[HSE06 on r²SCAN geometries] amorphous indium-zinc oxide (1:2 In:Zn), In atom (bonded to 6 O; 3.89 Å from the defect) at an O vacancy (charge 0; the missing O was bonded to 2 In and 2 Zn; nearest metals In at 1.7 Å, Zn at 2.1 Å, Zn at 2.4 Å, In at 2.6 Å and Zn at 3.2 Å) (remark: such values missed their lab check, which had only other elements; a learned potential made the glass; it may ionize in a larger cell): C_Q(¹¹⁵In) = 155 MHz